First-principles data

formula & case & theory & remark & TS energy relative to separated reactants [eV] & surface reaction barrier starting from the adsorbed state [eV] \\
\hline
amorphous Al2O3 with 7.2 OH per nm² & reaction [C4H9O3P]H* + MoCl5 → [C4H9O3P]MoCl4* + HCl at a full inhibitor layer of butylphosphonic acid (bound by BuPO3H2 + OH* → PC4H10O3* + H2O; 5.4 per nm²), 1.11 nm² cell & HSE06-D3(BJ)//r2SCAN+rVV10 & not checked against measurements; from a constrained structure, not a true saddle; one patch of a glass that a learned potential made; the reference layer relaxed to a lower form; the slab has a lower form; the true top may be higher & 1.21 & 1.82 \\